## MgPdAu₆ (No. 69), (110) surface, 11.7 Å thick layer
WC results
remark: doubtful: it includes the strain energy of another functional's geometry
E_surf: 1.07 J/m^2

## AuCoS₂ (No. 13), Pb substitutional on Au (Pb_Au), substituted fraction x = 1/8
DFT-HSE06 results
calculated largest gap near E_F: 0.683 eV
calculated energy of the lowest unoccupied state relative to the highest occupied state: 0.000 eV

## Ta₂Nb₂C₃, slab model of the (112̄0) surface, thickness t ≈ 8 Å (ordered-cell indices), V substitution at the outermost Ta sites
DFT-HSE06 results
net magnetic moment μ: 0.19 μB/atom

## Ge6Se5S (Imm2)
DFT (LDA) results
D(E) averaged from about 0.4 eV below to about 0.4 eV above E_F: 0.104 states/eV per atom

## KNaIn2I4 (P2/m), neutral In-on-Na antisite, 32-atom cell, from the pure elements
DFT-PBEsol results
energy of formation: 1.63 eV

## In₃AlSb₄ (No. 38), neutral Al on the In site (Al_In) (site 2 of 2), 32-atom supercell, referenced to the pure elements
DFT-PBEsol results
energy of formation: -0.06 eV

## ScTe₄ (No. 124), (101) surface, 9.7 Å thick layer
DFT-PBEsol results
D(E) averaged from about 0.2 eV below to about 0.2 eV above E_F: 0.194 states/eV per atom

## CsIBr₂ (cesium dibromoiodide) (No. 166)
DFT-HSE06 results
lattice parameter a: 6.706 angstrom
unit-cell parameter c: 13.13 angstrom
density ρ: 4.090 g/cm3
mean nearest-neighbour distance: 2.989 angstrom
shortest nearest-neighbor distance: 2.696 angstrom
experimental value: CsIBr2 (phase not stated): density = 4.25 g/cm³ (orthorhombic)